- ordered Sc0.5In0.5N [P4/nmm], Va_N (q = 0) center (next to 1 In and 5 Sc), 32-atom cell: DFT-PBE calculated widest gap near the Fermi level 0.374 eV, calculated gap between filled and empty levels 0.000 eV